According to DD-RSH-CAM, neodymium dioxymonocyanamide (Nd2O2(CN2)) [P-3m1, No. 164] (remark: 4f levels left out) has a theoretical band gap of 6.02 eV.
According to Kwant, on bands from HSE06 with spin-orbit coupling, NaInGeSe4 [I-4] has a forward-bias peak tunneling current of -1 log₁₀ of A/cm², a zero-bias tunneling resistance of -0.7 log₁₀ of Ω cm² and a tunnelling current at a reverse bias of 0.3 V of 1.3 log₁₀ of A/cm².
At the DFT-r2SCAN level, CuZn2AlS4 [I-4] shows a magnetic moment per atom of 0.00 μB per atom.
According to G0W0 from r2SCAN (with r2SCAN's spin-orbit coupling added), F7Li3Zn2 [Cmc21, No. 36] has a theoretical E_g^dir (G0W0+SOC) of 9.14 eV and a theoretical ΔE_g (direct minus fundamental, SOC-corrected G0W0) of 0.02 eV.
According to DFT-r2SCAN, AgSbTe [Pnma, No. 62] has an E_f of -0.06 eV/atom.
According to DFT-r2SCAN, O23Rb6Si10 [Amm2, No. 38] has an incompressibility of 40 GPa.
According to r2SCAN+rVV10, zinc-blende magnesium selenide [F-43m, No. 216] has an E_f of -1.45 eV/atom. Experiment gives MgSe (phase not stated) a formation enthalpy of -272.9 kJ/mol.
At the HSE06, of the electrons alone, at long wavelengths level, O7Si2Ti2 [C2/m, No. 12] shows a birefringence magnitude of 0.071 and an optical refractive index of 1.844.
According to Kwant, on bands from HSE06 with spin-orbit coupling, ilmenite sodium bismuthate [R-3, No. 148] has a tunnelling current at a reverse bias of 0.3 V of -3.6 log₁₀ of A/cm².
According to r2SCAN+U, B2O4V [P21/c, No. 14] has an E_f of -2.49 eV/atom.
At the r2SCAN+U level, a (110)-oriented surface of IrNiO6Sb [P42nm, No. 102] shows an E_vac − E_VBM of 6.68 eV.
According to AMSET without the carriers' screening of phonons (r2SCAN's bands fitted to HSE06's, with spin-orbit coupling), CuAuS [Cmcm] has a polar optical phonon (POP) fraction of intrinsic electron scattering at 600 K of 92 %, a ratio of the maximum n-type power factor along the best axis to the worst-axis power factor at the same carrier concentration (AMSET, 600 K) of 3.2, a maximum n-type power factor along the best axis at 600 K (AMSET) of 24.5 μW/(cm K²), an electron conductivity σ_n at 600 K (10¹⁹ electrons/cm³, AMSET) of 80 S/cm and an electron drift mobility μ computed using AMSET at a carrier density of 10¹⁹ cm⁻³ and 600 K of 50 cm² V⁻¹ s⁻¹.